hybrid DFT (HSE06) run on SrPd2Sb2 in P4/nmm, (100) surface, 11.6 Å film finished: work function = 4.07 eV
hybrid DFT (HSE06) run on K1 Mn1 Te2(100) surface in I4̄m2, d_slab = 10.7 Å finished: work function = 4.00 eV
mBEEF run on Nb1 Ta8(110) surface in I4/mmm, d_slab = 7.0 Å finished: work function = 4.83 eV
DFT (PBEsol) run on C5 Hf1 Ta4(100) surface in I4/m, d_slab = 10.6 Å finished: work function = 3.88 eV